Simulation summary

## Mn-Co-Rh compound Mn4Co3Rh (I4/mmm, tetragonal)
DFT (r2SCAN) results
atomic volume: 12.1 A^3/atom

## sodium cerium titanium oxide NaCeTi2O6 (Pmn2_1, orthorhombic)
hybrid DFT (HSE06) results
maximum magnitude of the atomic-sphere moment μ(Ce): 0.92 μ_B

## LiCl·H2O (Cmcm)
DFT (r2SCAN) results
b-axis electron effective mass: 0.44 m₀
me* along c: 0.47 m₀
electron effective mass along [100]: 0.55 m₀

## MnCo4Al5 (P4/mmm)
DFT (r2SCAN) results
Fermi-level density of states: 0.30 per eV per atom

## SrMgSn (P4/nmm)
DFT (r2SCAN) results
magnitude of the Mg quadrupole coupling constant: 1.12 MHz
max. NQR freq. (Mg): 0.336 MHz
tin electric field gradient (Vzz): 5.17 ×10²¹ V/m²
tin electric field gradient (EFG) asymmetry parameter: 0.00

## Li2SnTeO6 (Pnn2, orthorhombic)
r2SCAN with spin–orbit coupling results
spin-splitting energy ΔE (VB): 0.00 meV
conduction band spin-splitting energy: 0.00 meV

## Ta-Ru compound Ta4Ru (I4/m, tetragonal)
DFT (r2SCAN) results
average volume of tantalum atoms by Bader partitioning: 16.4 Å³
average volume of ruthenium atoms by Bader partitioning: 19.4 Å³

## C49H26 (P1)
r2SCAN with spin–orbit coupling results
spin-splitting energy ΔE (VB): 0.00 meV
conduction band spin-splitting energy: 0.00 meV

## Na2Po (Fm-3m)
r2SCAN+rVV10 results
Pugh's ductility index (B/G): 1.77
P-wave velocity VP: 2.84 km/s
transverse speed of sound: 1.61 km/s
Debye sound velocity vD: 1.79 km/s
Debye temperature: 165 K
minimum lattice thermal conductivity κ_min: 0.32 W/m·K

## Sc3RuIn3Si2 (P-62m)
DFT (r2SCAN) results
occupation n_3d per Sc atom: 1.8
normalized first moment of the occupied Sc 3d projected density of states about EF: -1.97 eV
occupation n_4d per Ru atom: 7.6
normalized first moment of the occupied Ru 4d projected density of states about EF: -1.77 eV
occupation n_5s per In atom: 1.0
normalized first moment of the occupied In 5s projected density of states about EF: -6.50 eV

## La-Pd-Pt-In compound LaPdPtIn2 (P4/nmm, tetragonal)
DFT (r2SCAN) results
nearest-neighbour Pt–In distance: 2.62 Å
nearest-neighbour Pd–In distance: 2.65 Å
nearest-neighbour La–Pt distance: 3.48 Å

## Ni-Rh-Ga compound Ni4Rh4Ga (I4/mmm, tetragonal)
DFT (r2SCAN) results
on-site magnetic moment m_Ni: 0.68 μ_B
on-site magnetic moment m_Rh: 0.48 μ_B